First-principles data

Formula & Space group & Case & Method & Remark & Result \\
\hline
cesium sodium cobalt fluoride (Cs$_2$NaCoF$_6$) & R$\bar{3}$m, No. 166 & point defect $\mathrm{Ca_{Na}}$, 1 in 4 & PBEsol & doubtful: the cell isn't fully relaxed & total spin moment m$_s$ of the cell 15 Bohr magnetons; largest local spin magnetic moment μ$_{spin}$ 3.048 Bohr magnetons \\
AgSe$_2$O$_5$ & P$\bar{1}$, No. 2 & point defect $\mathrm{V_{Se}}$[0] (site 2 of 2), 32-atom cell & PBEsol+D3(BJ) & - & total spin moment m$_s$ of the cell 0.016 Bohr magnetons; largest local spin magnetic moment μ$_{spin}$ 0.253 Bohr magnetons \\
In4Ga2AsSb5 & P3m1 & neutral Sb-on-In antisite (site 1 of 4), 36-atom cell & HSE06 & doubtful & total spin moment m$_s$ of the cell 0.500 Bohr magnetons; largest local spin magnetic moment μ$_{spin}$ 0.122 Bohr magnetons \\
BaSe3 & Cmcm & P substituting for Se (5-fold site), 1 in 24 & r²SCAN+D3(BJ)-ATM & - & total spin moment m$_s$ of the cell 1 Bohr magnetons; largest local spin magnetic moment μ$_{spin}$ 0.314 Bohr magnetons \\
Li4Ca2MgSi2N6 & C2/m & Pb substituting for Li, 1 in 12 & LDA & - & total spin moment m$_s$ of the cell 1 Bohr magnetons; largest local spin magnetic moment μ$_{spin}$ 0.336 Bohr magnetons \\
intermetallic Mg$_{14}$CrGa & P$\bar{6}$m2, No. 187 & point defect $\mathrm{Ga_{i}}$[0], 32-atom cell & HSE06 & doubtful & total spin moment m$_s$ of the cell 8.942 Bohr magnetons \\
wurtz-kesterite Ag$_2$ZnSiS$_4$ & - & point defect $\mathrm{I_{S}}$ (site 4 of 4), 1 in 16 & r²SCAN+rVV10 & - & total spin moment m$_s$ of the cell 1 Bohr magnetons; largest local spin magnetic moment μ$_{spin}$ 0.264 Bohr magnetons \\
Mg2Si2PAs3 & C2 & Na substituting for Mg, 1 in 8 & r²SCAN & - & total spin moment m$_s$ of the cell 1 Bohr magnetons; largest local spin magnetic moment μ$_{spin}$ 0.239 Bohr magnetons \\
ZrTi2VS8 & P-1 & neutral Ti interstitial, 36-atom cell & HISS & - & total spin moment m$_s$ of the cell 7 Bohr magnetons; largest local spin magnetic moment μ$_{spin}$ 2.268 Bohr magnetons \\
zincblende SiGe & F$\bar{4}$3m, No. 216 & point defect $\mathrm{Au_{Si}}$, 12.5% Au & PBEsol & doubtful & total spin moment m$_s$ of the cell 0.271 Bohr magnetons; largest local spin magnetic moment μ$_{spin}$ 0.034 Bohr magnetons \\
SrSiO$_3$ & Pm$\bar{3}$m, No. 221 & point defect $\mathrm{Mn_{Si}}$, 1 in 8 & PBEsol+SOC & - & total spin moment m$_s$ of the cell 2.999 Bohr magnetons; largest local spin magnetic moment μ$_{spin}$ 2.530 Bohr magnetons; maximum absolute local orbital moment 0.027 Bohr magnetons \\
tetragonal perovskite SrHfO$_3$ & - & point defect $\mathrm{Rb_{Sr}}$, 1 in 8 & RS-DDH & doubtful & total spin moment m$_s$ of the cell 1 Bohr magnetons \\
intermetallic VCo$_2$Ga & Fm$\bar{3}$m, No. 225 & point defect $\mathrm{Ir_{Co}}$, 12.5% Ir & r²SCAN & - & total spin moment m$_s$ of the cell 8 Bohr magnetons; largest local spin magnetic moment μ$_{spin}$ 1.297 Bohr magnetons \\
In$_4$ClI$_3$ & Cmmm, No. 65 & point defect $\mathrm{Pd_{In}}$ (next to 1 Cl and 5 I), 1 in 16 & vdW-DF2 & - & total spin moment m$_s$ of the cell 1.004 Bohr magnetons; largest local spin magnetic moment μ$_{spin}$ 0.526 Bohr magnetons \\
LiF$_2$H & R$\bar{3}$m, No. 166 & point defect $\mathrm{V_{Li}}$[0], 32-atom cell & r²SCAN & - & total spin moment m$_s$ of the cell 1 Bohr magnetons; largest local spin magnetic moment μ$_{spin}$ 0.135 Bohr magnetons \\
CuTiO3 & P-1 & neutral Ti-on-Cu antisite, 30-atom cell & r²SCAN & doubtful: the moment doesn't fit the electron count, so bands are partly filled on this k-mesh & total spin moment m$_s$ of the cell 2.186 Bohr magnetons; largest local spin magnetic moment μ$_{spin}$ 0.506 Bohr magnetons \\
In$_2$Ga$_6$As$_5$Sb$_3$ & P3m1, No. 156 & point defect $\mathrm{S_{As}}$ (site 3 of 5), 1 in 15 & r²SCAN+D3(BJ) & doubtful: the moment doesn't fit the electron count, so bands are partly filled on this k-mesh & total spin moment m$_s$ of the cell 0.572 Bohr magnetons; largest local spin magnetic moment μ$_{spin}$ 0.048 Bohr magnetons \\
cubic SrTiO$_3$ & - & point defect $\mathrm{As_{O}}$, 1 in 24 & r²SCAN+rVV10 & - & total spin moment m$_s$ of the cell 1 Bohr magnetons; largest local spin magnetic moment μ$_{spin}$ 0.337 Bohr magnetons \\
magnesium silver tin selenide (MgAg$_2$SnSe$_4$) & I$\bar{4}$2m, No. 121 & point defect $\mathrm{Mn_{Ag}}$, 1 in 10 & r²SCAN & doubtful: the moment doesn't fit the electron count, so bands are partly filled on this k-mesh & total spin moment m$_s$ of the cell 4.311 Bohr magnetons; largest local spin magnetic moment μ$_{spin}$ 4.395 Bohr magnetons \\
In2AlPAs2 & P3m1 & Si substituting for As (site 3 of 4), 1 in 16 & HSE06 & doubtful: a missing or small moment may come from starting with too little spin, or none & total spin moment m$_s$ of the cell 0.000 Bohr magnetons; largest local spin magnetic moment μ$_{spin}$ 0.000 Bohr magnetons \\
calcium manganese fluoride (CaMnF$_6$) & R$\bar{3}$, No. 148 & point defect $\mathrm{Mn_{i}}$[0], 32-atom cell & r²SCAN & - & total spin moment m$_s$ of the cell 19 Bohr magnetons; largest local spin magnetic moment μ$_{spin}$ 4.132 Bohr magnetons \\
lithium tantalum oxide (Li$_7$TaO$_6$) & R3, No. 146 & point defect $\mathrm{Ge_{Ta}}$, 1 in 4 & r²SCAN & - & total spin moment m$_s$ of the cell 1 Bohr magnetons; largest local spin magnetic moment μ$_{spin}$ 0.171 Bohr magnetons \\
intermetallic NiCu$_3$Al$_2$ & P3m1, No. 156 & point defect $\mathrm{Pt_{Ni}}$ (next to 6 Cu and 6 Ni), 16.7% Pt & r²SCAN & doubtful & total spin moment m$_s$ of the cell 1.071 Bohr magnetons; largest local spin magnetic moment μ$_{spin}$ 0.475 Bohr magnetons \\
RbPbSbCl$_6$ & P312, No. 149 & point defect $\mathrm{Pb_{Cl}}$[0], 27-atom cell & PBEsol+D3(BJ) & - & total spin moment m$_s$ of the cell 1 Bohr magnetons; largest local spin magnetic moment μ$_{spin}$ 0.575 Bohr magnetons \\
LiNbO3-type LiTaO$_3$ & - & point defect $\mathrm{Te_{Ta}}$, 25% Te & r²SCAN+D3(BJ) & - & total spin moment m$_s$ of the cell 1 Bohr magnetons; largest local spin magnetic moment μ$_{spin}$ 0.166 Bohr magnetons \\
HZn$_2$BO$_4$ & P2$_1$, No. 4 & point defect $\mathrm{Si_{B}}$, 12.5% Si & PBEsol & - & total spin moment m$_s$ of the cell 1 Bohr magnetons; largest local spin magnetic moment μ$_{spin}$ 0.108 Bohr magnetons \\
chalcopyrite CdSnAs2 & I-42d & Ru substituting for Cd, 1 in 8 & HSE06 & doubtful & total spin moment m$_s$ of the cell 0.000 Bohr magnetons; largest local spin magnetic moment μ$_{spin}$ 0.001 Bohr magnetons \\
indium gallium sulfide (InGaS$_3$) & P6$_1$, No. 169 & point defect $\mathrm{Cl_{S}}$ (site 2 of 3), 1 in 18 & r²SCAN+D4 & - & total spin moment m$_s$ of the cell 1 Bohr magnetons; largest local spin magnetic moment μ$_{spin}$ 0.287 Bohr magnetons \\
CaCdPH & P63mc & neutral Cd vacancy, 32-atom cell & r²SCAN & doubtful: the moment doesn't fit the electron count, so bands are partly filled on this k-mesh & total spin moment m$_s$ of the cell 1.451 Bohr magnetons; largest local spin magnetic moment μ$_{spin}$ 0.283 Bohr magnetons \\
ZrOTe & P4/nmm, No. 129 & point defect $\mathrm{I_{Te}}$, 1 in 8 & PBEsol & doubtful & total spin moment m$_s$ of the cell 0.000 Bohr magnetons; largest local spin magnetic moment μ$_{spin}$ 0.000 Bohr magnetons \\
cesium bismuth oxide (CsBiO$_2$) & C2/c, No. 15 & point defect $\mathrm{Cu_{i}}$[0], 32-atom cell & r²SCAN+D3(BJ)-ATM & - & total spin moment m$_s$ of the cell 1 Bohr magnetons; largest local spin magnetic moment μ$_{spin}$ 0.181 Bohr magnetons \\
SrBPO$_5$ & P3$_1$, No. 144 & point defect $\mathrm{Ge_{P}}$, 1 in 9 & r²SCAN & - & total spin moment m$_s$ of the cell 1 Bohr magnetons; largest local spin magnetic moment μ$_{spin}$ 0.203 Bohr magnetons \\